Calculated properties

NaVSi2O6 in C2/c | PBE+D3 (remark: in its own antiferromagnetic order) | net magnetic moment: 0.0 μB per atom